Computed values

formula  system  functional  remark  most stable charge state [e]
an extra Li atom in amorphous Si2N2O  Fermi level at mid-gap  DFT-r2SCAN  not checked against measurements; a learned potential made the glass; the guest binds to a flaw of the glass in some cells  1